Simulation summary

formula  system  method  remark  IR intensity per cell with the field normal to the surface [km/mol]
(101) surface of α-cristobalite SiO2 with 4.9 Q³ silanols/nm²  band of the Ga-O stretch of OH bonded to Ga (one mode per cell) at the reacting site after the step Ga-O-H* + HfCl4 → Ga-O-HfCl3* + HCl (earlier: GaMe3 binds at O-H and loses Me as CH4, then H2O replaces the grafted group's Me with OH, releasing CH4 (twice)), supercell cross-section 1.6 nm²  r²SCAN+rVV10  not checked against measurements; the product may have lower forms; less sure, as it couples to atoms that were held  6.4
otherwise hydrogen-covered silicon (110) face  band of the Ge-H stretch of GeH bonded to Ge and two Si (one mode per cell) at the reacting site before the step Br* + H* → HBr(g) (at two bonded surface atoms (Ge-Br and Ge-H)), supercell cross-section 1.3 nm²  DFT-PBEsol  not checked against measurements  8.5